DFT results

According to PBEsol, AlN4Sc2Y [P1] has a ΔHf of -1.71 eV/atom.
At the PW91 level, NbO5W [I4mm] shows a ΔHf of -2.35 eV/atom.
At the WC level, Pb3Pd5 [Pbam] (remark: doubtful: it includes the strain energy of another functional's geometry) shows a ΔHf of -0.19 eV/atom.
As measured, Sc2O3 (cubic, Ia-3) has a formation enthalpy of -1908 kJ/mol (298 K). According to rSCAN, scandium oxide [R-3c] (remark: doubtful: it includes the strain energy of another functional's geometry) has a ΔHf of -3.87 eV/atom.
According to PW91, Pb3S4SeSn2 [Cm] (remark: doubtful: it includes the strain energy of another functional's geometry) has a ΔHf of -0.51 eV/atom.
According to RPBE, B13Ge2 [R-3m] has a ΔHf of 0.34 eV/atom.
At the PBEsol level, CoLa2O10Ti3 [I-4m2] shows a ΔHf of -3.00 eV/atom.
According to r²SCAN+rVV10, Bi2GeI2Sb2 [R-3m] has a ΔHf of -0.21 eV/atom.
At the PET-MAD-S 1.6 (machine-learned potential) level, LiCuInS3 [Imm2] shows a ΔHf of -0.52 eV/atom.
According to LDA, Sn2CGe [P3m1] (remark: doubtful: it includes the strain energy of another functional's geometry) has a ΔHf of 0.70 eV/atom.
According to SevenNet-l3i5 (machine-learned potential), Nb2CO [R-3m] has a ΔHf of -1.03 eV/atom.
According to PET-MAD-S 1.6 (machine-learned potential), C4Ta3Ti [Cmmm] has a ΔHf of -0.84 eV/atom.
According to PBE+D3(BJ), AlB3N3P [P3m1] has a ΔHf of -0.17 eV/atom.
At the MACE-MPA-0 (machine-learned potential) level, a two-dimensional structure of S2Se2SnTi shows a ΔHf of -0.73 eV/atom.
At the LDA level, InGaAl2N4 [Pmm2] shows a ΔHf of -1.10 eV/atom.
At the LDA level, InN4Sc2Y [P2/m] (remark: doubtful: it includes the strain energy of another functional's geometry) shows a ΔHf of -1.60 eV/atom.
According to LDA, CuSn3O4 [P4mm] (remark: doubtful: it includes the strain energy of another functional's geometry) has a ΔHf of -1.29 eV/atom.
According to PBEsol, Ga3LaPd2 [P6/mmm] has a ΔHf of -0.79 eV/atom.
According to PBE+D3(BJ), MoReSe4 [P-3m1] has a ΔHf of -0.39 eV/atom.
According to r²SCAN, Cr2N2NbW [P4mm] (remark: doubtful: it includes the strain energy of another functional's geometry) has a ΔHf of -0.48 eV/atom.
At the PBEsol level, MnCoIr [Imma] (remark: not the ground state) shows a ΔHf of 0.22 eV/atom.
According to RPBE, InScAlN3 [P21] (remark: doubtful: it includes the strain energy of another functional's geometry) has a ΔHf of -0.78 eV/atom.
According to optB88-vdW, GaO4ScZn [R3m] (remark: doubtful: it includes the strain energy of another functional's geometry) has a ΔHf of -2.63 eV/atom.
At the PBE level, As5Co5Sr4 [Cmcm] shows a ΔHf of -0.48 eV/atom.
According to PBEsol, InSSbTe2 [R3m] has a ΔHf of -0.06 eV/atom.
At the SCAN level, Co2AgTi [P-6m2] (remark: doubtful: it includes the strain energy of another functional's geometry) shows a ΔHf of 0.19 eV/atom.
According to PBEsol, Ru3Sb4 [C2/m] has a ΔHf of -0.12 eV/atom.
At the PBEsol level, GeIn [P63/mmc] shows a ΔHf of 0.22 eV/atom.
According to PBE, In2NP [P-4m2] has a ΔHf of 0.08 eV/atom.
At the PBE+D3(BJ) level, AuCuSn2 [P-31m] shows a ΔHf of -0.06 eV/atom.
According to PBE+D3(BJ), MgSSe4Zn4 [Imm2] has a ΔHf of -0.81 eV/atom.
According to PBE, LuInGa2O6 [P-3m1] (remark: doubtful: it includes the strain energy of another functional's geometry) has a ΔHf of -2.21 eV/atom.